Computed values

Formula  Theory  Remark  Harmonic Gibbs free energy of adsorption at 10 Pa and 200 °C [eV]  Harmonic Gibbs free energy of adsorption at 10 Pa and 300 °C [eV]  Harmonic Gibbs free energy of adsorption at 10 Pa and 400 °C [eV]
Al(N(CH3)2)2F/Ni2Al3(10-11) (Al-terminated)  rev-vdW-DF2  this method missed its lab check on binding energies  -1.75  -1.43  -1.11
adsorbed cyclo[C(CH2)CHCHCHCH] on Al-terminated ZrAl3(110) in the D0₂₃ structure  rev-vdW-DF2  this method missed its lab check on binding energies  -0.70  -0.44  -0.18